Simulation summary

Within PBEsol+DMFT, the (100) surface of BaFeRhP2 (space group I-4m2) (7.7 Å film) (remark: doubtful: the result may have an error that comes from the set-up or the analysis) is found to have a quasiparticle mass enhancement factor m*/m_b of 4.324.
Within PBEsol+DMFT, Rh2LaSi2 (space group Fmmm, No. 69) is found to have a quasiparticle mass enhancement factor m*/m_b of 1.043.
Rh2SmSi2 (space group Fmmm, No. 69) was studied in PBEsol+DMFT, where its quasiparticle mass enhancement factor m*/m_b equals 1.041.
the (110) InTi3 surface (space group Fm-3m, No. 225) (slab thickness = 4.6 Å) was studied in PBEsol+DMFT (remark: doubtful: the cells may differ in a second way, such as a distortion that only some of them made, so their differences needn't come from the stated change), where its quasiparticle mass enhancement factor m*/m_b equals 1.371.
Within PBEsol+DMFT, the (001) surface of CoCr2Se4 (space group C2/m) (5.4 Å film) is found to have a quasiparticle mass enhancement factor m*/m_b of 1.992.